First-principles data

| Compound | System | Theory | Remark | Energy change on reactive adsorption of the gas-phase molecule (negative if exothermic) [eV] |
|---|---|---|---|---|
| SiMeCl3 adsorbed on bare Si(100), with buckled dimers (p(2×2)) | coverage 0.85 per nm², reacted: split into SiCH3Cl2 (on Si) and Cl (on Si), 1 Si-Cl bond opened | RPBE-D3//r²SCAN+rVV10 | the same calculation in r2SCAN+rVV10 missed its lab check; other products may be lower | -2.23 |